- InGaS2, sheet, on the lattice of InGaSe2: HSE06@PBE (remark: doubtful) EA 4.55 eV
- LaH2Cl (space group P6/mmm): r2SCAN (remark: doubtful) hole effective mass m_h* harmonically averaged over directions 0.370 m₀